Relaxed structures from a DFT study of In on Zr's site in HfZrO4 (P21)

They can include metastable forms and reference structures, such as a clean host or a free molecule. Learned potentials proposed many of the starting structures, and made any amorphous part.

A periodic cell (Hf16InO64Zr15, charge +1), relaxed in r2SCAN with forces of up to 0.19 eV/Å left:
96
Lattice="-0.0046 0 10.5321 10.0993 0 5.2652 -0.0023 10.1551 5.266" pbc="T T T"
O 2.177 0.62 1.918
In 1.109 2.483 2.429
O 2.688 3.344 3.666
O 0.193 1.285 3.93
O 5.283 1.265 3.853
O 0.161 6.4 3.856
O 0.06 3.909 4.114
O 2.913 0.722 4.56
O 7.902 0.706 4.574
Hf 4.121 2.396 5.126
O 2.337 3.422 5.127
Hf 1.105 5.217 5.343
Hf 1.183 0.04 5.428
O 7.167 3.228 5.941
O 2.177 8.32 5.961
O 4.934 1.2 6.497
O 9.861 1.226 6.467
O 4.838 6.334 6.46
O 0.051 3.801 6.684
O 4.814 3.76 6.672
O 2.232 0.871 7.103
O 2.158 5.744 7.119
O 7.226 0.679 7.217
O 7.171 5.75 7.184
Zr 1.182 7.605 7.748
Zr 6.221 7.602 7.738
Zr 6.244 2.529 7.78
Zr 1.106 2.473 7.899
Zr 3.866 0.007 8.07
Zr 8.936 0.008 8.089
Zr 3.846 5.101 8.072
Zr 8.903 5.085 8.058
Zr 3.864 10.13 8.058
O 2.855 3.27 8.547
O 7.919 3.234 8.611
O 2.904 8.287 8.601
O 7.924 8.324 8.611
O 5.209 1.264 9.137
O 0.172 6.327 9.126
O 5.221 6.345 9.143
O 0.139 1.25 9.174
O 0.216 8.882 9.341
O 5.246 8.875 9.344
O 0.183 3.79 9.382
O 5.22 3.807 9.359
O 2.781 0.802 9.793
O 7.894 0.757 9.844
O 2.819 5.83 9.819
O 7.871 5.848 9.825
Hf 3.855 2.546 10.372
Hf 8.947 2.545 10.374
Hf 3.867 7.621 10.369
Hf 8.917 7.634 10.359
Hf 1.156 5.077 10.739
Hf 6.225 5.091 10.705
Hf 6.281 10.081 10.724
O 2.252 3.344 11.314
O 7.296 3.328 11.257
O 7.25 8.325 11.256
O 2.219 8.416 11.251
O 4.845 1.283 11.722
O 4.846 6.348 11.746
O 9.851 6.35 11.736
O 9.894 1.284 11.787
O 4.847 3.806 11.977
O 4.873 8.862 11.96
O 9.913 8.864 11.951
O 7.189 0.716 12.45
O 2.168 5.839 12.448
O 7.196 5.768 12.48
Zr 6.252 2.562 12.973
Zr 6.25 7.625 13.028
Zr 1.184 7.661 12.993
Zr 8.926 5.061 13.327
Zr 3.889 5.173 13.318
O 7.977 3.216 13.862
O 7.949 8.328 13.894
O 2.87 8.402 13.889
O 5.229 6.358 14.404
O 5.222 3.809 14.566
O 0.178 8.902 14.596
O 5.241 8.893 14.606
O 2.815 5.928 15.019
O 7.894 5.796 15.097
Hf 3.866 7.631 15.634
Hf 8.931 7.616 15.631
Hf 8.886 2.539 15.675
Hf 6.211 5.071 15.971
Hf 1.16 10.128 15.997
Hf 6.223 10.151 15.969
O 7.258 8.353 16.511
O 9.904 6.373 17.011
O 9.827 3.829 17.169
O 4.868 8.875 17.202
O 9.931 8.913 17.196
Zr 8.876 10.147 18.59
